GGA-PBEsol run on A15 V3Ge (No. 223) finished: formation energy = -0.38 eV per atom [lab value: formation enthalpy = -0.3659 eV/atom (cubic, 298 K)]
DFT-LDA run on GeSb2S4 (I-4m2), at 4 GPa finished: volume = 20.9 Å3/atom
GGA-PBE run on SrCd2As2 (No. 164) (remark: without LO-TO splitting) finished: highest Γ-point phonon frequency = 156 cm-1
DFT-LDA run on hexagonal GeSb4Te7 (remark: doubtful: it includes the strain energy of another functional's geometry) finished: formation energy = -0.09 eV per atom [lab value: formation enthalpy = -135.32 kJ/mol (layered tetradymite-like, 298 K, silver-saturated, extrapolated from 455-505 K, EMF of galvanic cells)]
GGA-PBE run on CdI2, sheet finished: average nearest-neighbor distance ⟨d_NN⟩ = 3.032 Å, vertical height h between the lowest and highest atoms = 3.439 Å, cell parameter a = 4.325 Å, Cd-site bond length averaged over the 6 nearest neighbours = 3.032 Å
SevenNet-l3i5 (machine-learned potential) run on In2PSb (R3m), +2.4% uniaxial strain along [1-100] finished: strain energy = 2.837 meV atom⁻¹, axial stress under uniaxial loading (tensile positive) = 1.206 GPa
rSCAN run on ZrPbS4 (No. 156) (remark: doubtful: it includes the strain energy of another functional's geometry) finished: formation energy = -0.92 eV per atom
GGA-PBEsol run on VSe2, 2D sheet, +1.5% in-plane biaxial strain (remark: not the ground state) finished: average nearest-neighbor distance ⟨d_NN⟩ = 2.472 Å, vertical height h between the lowest and highest atoms = 3.131 Å, minimum first-shell distance around V = 2.472 Å, distance from V to its farthest first-shell neighbor = 2.472 Å